Calculated properties

A neutral Si-on-Li antisite in Li2BaSiTe4 (I-42m, #121) (32-atom cell, from the pure elements) was studied in r²SCAN, where its formation energy equals 4.1 eV.